| formula | space group | system | functional | remark | result | experiment |
|---|---|---|---|---|---|---|
| Ba2BiO6Sc | Fm-3m | Sn-for-Bi substitution (Sn_Bi), 1 in 4 | r²SCAN | - | ΔE_sub -0.98 eV | - |
| As4Cu3La2Pd | C222 | - | r2SCAN+SOC | - | density of states N(E) averaged over approximately EF ± 0.4 eV 0.299 states/eV per atom | - |
| NbS2Se2Sn | C2/m | free-standing 2D crystal, 2 layers | r2SCAN+D3(BJ) | - | mean nearest-neighbor separation 2.540 angstrom; distance between the outermost atomic planes 9.231 angstrom; mean layer spacing 5.994 angstrom | - |
| LiCl | F-43m | (110) surface, 3.8 Å film | LAK | doubtful: it includes the strain energy of another functional's geometry | E_surf 0.30 J m⁻² | - |
| GaPPt5 | P4/mmm | Ag-for-Ga substitution (Ag_Ga), 1 in 4 | r²SCAN | - | density of states N(E) averaged over approximately EF ± 0.4 eV 0.321 states/eV per atom | - |
| AuGaN2Zr4 | P-6m2 | neutral Ga vacancy (V_Ga), 32-atom cell | r2SCAN+SOC | - | density of states N(E) averaged over approximately EF ± 0.4 eV 0.513 states/eV per atom | - |
| IrSiTa | Pnma | (001) face, 14.5 Å film | PBEsol | - | E_surf 3.20 J m⁻² | - |
| NbSe2 | P6_3/mmc | Re-for-Nb substitution (Re_Nb) (site 1 of 2), 1 in 12 | r2SCAN+SOC | doubtful: a reported test of magnetic order or of stability may not show what is said of it | density of states N(E) averaged over approximately EF ± 0.4 eV 0.549 states/eV per atom | - |
| Ag2KO4V | I-42m | neutral vanadium on the Ag site, 32-atom cell | HSE06 | - | calculated energy of the lowest unoccupied state relative to the highest occupied state 0.000 eV; net spin magnetisation per cell 4 μB; largest atomic spin magnetic moment 1.613 μB | - |
| BIn2Sb3 | I-4m2 | Bi-for-Sb substitution (Bi_Sb) (next to 2 B), 1 in 15 | HSE06 | - | density of states N(E) averaged over approximately EF ± 0.4 eV 0.067 states/eV per atom | - |
| CsAlC2O6 | P-1 | - | r²SCAN | - | mean atomic volume 13.1 Å3/atom | - |
| Cs3LaI6 | P42/m | Sr substituting for La, 1 in 4 | PBEsol | - | ΔE_sub 1.99 eV | - |
| gamma-CuTi-type AgTi | - | Bi-for-Ti substitution (Bi_Ti), 1 in 16 | PET-OMat-S (machine-learned potential) | - | ΔE_sub 0.71 eV | - |
| CsCuZrSe3 | Cmcm | neutral Zr-on-Cu antisite, 36-atom cell | r²SCAN | - | calculated largest energy gap near the Fermi level 0.731 eV; calculated energy of the lowest unoccupied state relative to the highest occupied state 0.000 eV | - |
| TiPtAl | P63/mmc | neutral Pt vacancy, 36-atom cell | WC | - | density of states N(E) averaged over approximately EF ± 0.4 eV 0.768 states/eV per atom | - |
| Al2CN5Ti8 | P-3m1 | Ga-for-Al substitution (Ga_Al), 25% Ga | PBEsol | - | density of states N(E) averaged over approximately EF ± 0.4 eV 0.346 states/eV per atom | - |
| CoNi2Si4Ti2 | P-3m1 | - | r²SCAN | - | density of states N(E) averaged over approximately EF ± 0.4 eV 0.474 states/eV per atom | - |
| Ca2HfSb4Zr | P2/m | Bi-for-Sb substitution (Bi_Sb) (next to 3 Ca, 1 Hf and 2 Zr), 1 in 16 | HSE06 | - | density of states N(E) averaged over approximately EF ± 0.4 eV 0.165 states/eV per atom | - |
| Si5GeSn4 | I-4m2 | - | r²SCAN | - | a 4.191 angstrom; cell length c 29.62 angstrom | - |
| BGaNP | P3m1 | - | HSE06 | - | calculated band gap 1.38 eV | - |
| CGe2Si5 | Amm2 | neutral Si vacancy (V_Si) (site 3 of 4), 32-atom cell | PBEsol | - | density of states N(E) averaged over approximately EF ± 0.4 eV 0.181 states/eV per atom | - |
| Ni3Pt | R-3m | - | PBEsol | - | net magnetic moment μ 0.58 μB per atom | Ni0.75Pt0.25 (alloy): saturation moment per atom 0.44 μB |
| AuRh3Y2 | R-3m | In-for-Au substitution (In_Au), 1 in 4 | PBEsol | - | density of states N(E) averaged over approximately EF ± 0.4 eV 0.770 states/eV per atom | - |
| MnBe3Se4 | P-43m | - | HSE06 | not the ground state | hole effective mass (harmonic mean over directions) 0.446 m₀; largest atomic spin magnetic moment 4.438 μB; mixing energy relative to BeSe and MnSe in the F-43m structure 67.12 meV/atom | - |
| Au2Cs4Cu2SSe2Te | P1 | - | M08-SO | doubtful: the step to a band edge, which was taken from another method's bands, may not hold here | calculated band gap 4.04 eV | - |
| Ge5Si2 | Cm | P-for-Si substitution (P_Si) (site 3 of 4), 1 in 12 | r²SCAN | - | a 6.870 angstrom; b-axis lattice constant 3.962 angstrom; cell length c 22.66 angstrom; avg. dopant–NN distance (4 neighbors) 2.398 angstrom; change in average atomic volume -0.172 % | - |
| N6Y5Zr | C2/m | B-for-N substitution (B_N) (site 1 of 2), 1 in 18 | SevenNet-0 (machine-learned potential) | - | ΔE_sub 3.71 eV | - |
| Ge2HfNi2 | P4/nmm | (100) face, 5.6 Å film | PBEsol | - | E_surf 1.81 J m⁻² | - |
| CNO2Sc4 | I4/mmm | (100) face, 9.0 Å film | HISS | - | calculated band gap 0.00 eV | - |
| D023 Ag3Mg | - | (100) face, 10.2 Å film | r2SCAN+rVV10 | doubtful: it includes the strain energy of another functional's geometry | E_surf 1.26 J m⁻² | - |
| Cu2HfSe5Sr2 | C2/m | (010) face, 8.0 Å film | PBEsol | - | E_surf 0.54 J m⁻² | - |
| RbNaMgO2 | C2/c | - | LDA | doubtful: it includes the strain energy of another functional's geometry | formation energy -2.04 eV atom⁻¹ | - |